Compound, Symmetry, System, Theory, Remark, Volume change [%]
Mn2CoGe, #216, 4 GPa, DFT (r2SCAN), "doubtful: the cells may be in different spin or electronic states, so their differences needn't come from the stated change", -10.47